DFT results

IrRh$_{2}$Pt (I4/mmm) / r²SCAN+SOC / energy of formation -0.02 eV per atom
CsRbLi4Sb2 (Pmm2) / r²SCAN / energy of formation -0.70 eV per atom
CoGe2 (Cmce), -0.75% biaxial strain in the (001) plane / PET-OMat-S (machine-learned potential) (remark: without LO-TO splitting) / top optical phonon 278 cm⁻¹
purple plague (AuAl2) (Fm-3m), +2.4% biaxial strain in the (001) plane, other dimensions held / HSE06 / density of states within about 0.2 eV of the Fermi level 0.271 states/eV per atom / mean Fermi velocity 12.39 10⁵ m/s / energy relative to the unstrained cell 14.52 meV/atom / mean in-plane stress, positive in tension 5.128 GPa
B2 NiMn (Pm$\bar{3}$m), uniaxial strain ε = +0.8% along [110] / PET-OMat-S (machine-learned potential) / energy relative to the unstrained cell 0.297 meV/atom / uniaxial stress, positive in tension 1.018 GPa
Ga5As4Sb (I-4m2) / LDA / volume 23.1 Å³ per atom
MgIrZn (I4mm) / rSCAN / density of states within about 0.2 eV of the Fermi level 0.240 states/eV per atom / mean Fermi velocity 8.003 10⁵ m/s
BaLu$_{2}$O$_{4}$ (Cmcm) / HSE12s / calculated smallest direct gap 4.716 eV